NiAl (CsCl prototype), Σ3 (111)[1-10] symmetric tilt grain boundary, Ta on Ni site, one impurity atom per 0.57 nm² | RPBE (remark: not checked against measurements) | segregation energy at the most stable site, relative to a substitutional site in bulk NiAl (negative = favorable segregation): -0.61 eV